DFT results

ordered Mg0.5Cd0.5O [R-3m] (under biaxial strain of -1% in the (0001) plane) was studied in r2SCAN, where its out-of-plane strain normal to (0001) equals 0.669 %.
Within PET-OMat-S (machine-learned potential), Hf6 In3 Nb2 V1 [Cmmm] is found to have an enthalpy of formation of -0.1 eV per atom.
WRuIr2 [Cmcm] was studied in optB88-vdW, where its density of states within about 0.2 eV of the Fermi energy equals 0.420 states/eV per atom.
TiMnTe4 [P-3m1] was studied in LDA, where its enthalpy of formation equals -0.4 eV per atom.